We ran SevenNet-0+D3(BJ) (machine-learned potential) on SrZnAl₂O₅ (space group C2) and found that its volume is 12.3 A^3/atom. We ran PET-OMAD-S (machine-learned potential) on Nb₄CN (space group Cmmm) and found that its wavenumber of the lowest-lying optical phonon at the Brillouin zone centre (negative if imaginary) is -224.9 cm^-1. We ran vdW-DF-cx on MoCdInF₆ (space group P312) and found that its magnetic moment is 0.33 μ_B/atom. We ran r2SCAN meta-GGA on Ti6PtSn2 (space group P-62m) and found that its D(E) averaged from about 0.2 eV below to about 0.2 eV above E_F is 0.860 states/eV per atom.